First-principles data

Crystal & Symmetry & Theory & Remark & Result \\
\hline
rhombohedral ordered ZrAs$_{0.5}$P$_{0.5}$ & R3m & PBEsol & without LO-TO splitting & highest zone-center phonon 390 cm⁻¹ \\
tetragonal MoCuNi$_2$ & I4/mmm & r2SCAN & - & phonon-limited resistivity at 300 K 50.9 μΩ cm \\